PBE+D3(BJ) run on HgLiB₂C₂ [P-3m1], at 4 gigapascals finished: volumetric change = -4.226 %
GGA-PBEsol run on B11 CuTi, at 4 gigapascals finished: volumetric change = -2.564 %
GGA-PBE run on InAlO₃ [R3c], at 5 gigapascals finished: volumetric change = -2.875 %
GGA-PBEsol run on C₅SnN₈ [I-4], at 6 gigapascals finished: volumetric change = -4.297 %
GGA-PBE run on ordered GeS₀.₅Te₀.₅ [P4/mmm], at 6 gigapascals finished: volumetric change = -8.780 %
PBE+D3(BJ) run on WSSe [R3m], at 3 GPa finished: volumetric change = -4.600 %
r²SCAN run on ordered Ta₀.₂₅Nb₀.₇₅N [R-3m], at 7.5 gigapascals finished: volumetric change = -2.166 %
GGA-PBE run on BaPbSr2Hf4O12 [I4/mmm], at 5 GPa finished: volumetric change = -2.898 %
GGA-PBEsol run on Al₂Ga₅SbAs₆ [R3m], at 8 gigapascals finished: volumetric change = -9.299 %
GGA-PBEsol run on In₄AuNi₇ [P-6m2], at 8 gigapascals finished: volumetric change = -4.556 %
GGA-PBE run on TiLaO₃ [P-3m1], at 2.5 gigapascals finished: volumetric change = -1.934 %
GGA-PBEsol run on GaB₂N₂P [P3m1], at 12 gigapascals finished: volumetric change = -5.067 %
GGA-PBE run on YNi2B2C [I4/mmm], at 6 GPa finished: volumetric change = -3.038 %
PBE+D3(BJ) run on HfTe₂ [P-3m1], at 2 gigapascals finished: volumetric change = -4.914 %
GGA-PBE run on Al₇Cu₃Co₂Ru₂ [P4mm], at 12 gigapascals finished: volumetric change = -6.601 %
GGA-PBEsol run on ilmenite-type NbLiO₃, at 8 gigapascals finished: volumetric change = -7.693 %
rev-vdW-DF2 run on Cu₂MgO₃ [P4mm], at 3 gigapascals finished: volumetric change = -9.944 %
PBE+D3(BJ) run on GaInSe₂Te [R3m], at 1 gigapascals finished: volumetric change = -2.108 %
rVV10 run on AlB₂N₃ [R32], at 0.5 gigapascals finished: volumetric change = -1.629 %
GGA-PBE run on LaRu3Si2 [P6/mmm], at 12 GPa finished: volumetric change = -5.941 %
GGA-PBEsol run on Zr₂HfO₆ [I4/mmm], at 12 gigapascals finished: volumetric change = -4.130 %
PBE+D3(BJ) run on AlB5N6 [P-62m], at 0.5 GPa finished: volumetric change = -1.553 %
rev-vdW-DF2 run on Ga₃B₃N₄P₂ [P3m1], at 6 gigapascals finished: volumetric change = -9.466 %
GGA-PBE run on Ti₂Hf₂C₃N [R3m], at 12 gigapascals finished: volumetric change = -4.383 %
GGA-PBEsol run on MgReSbBi [I4/mmm], at 1 gigapascals finished: volumetric change = -1.349 %
r2SCAN+rVV10 run on PbScPBr₂ [P-6m2], at 1.5 gigapascals finished: volumetric change = -7.860 %
r²SCAN run on Hf₄CN₃ [I4/mmm], at 12 gigapascals finished: volumetric change = -3.888 %
GGA-PBEsol run on BiRu₃Hf₃AsP [P-6], at 5 gigapascals finished: volumetric change = -2.524 %
GGA-PBEsol run on LuTaO4 [P-4m2], at 15 GPa finished: volumetric change = -6.396 %
GGA-PBEsol run on ordered KSn₀.₅Ge₀.₅Cl₃ [P4/mmm], at 6 gigapascals finished: volumetric change = -14.68 %
PBE+D3(BJ) run on WHfS₂Se₂ [P3m1], at 2 gigapascals finished: volumetric change = -3.899 %
GGA-PBE run on hexagonal TiBaS₃ [P6₃/mmc], at 1.5 gigapascals finished: volumetric change = -3.182 %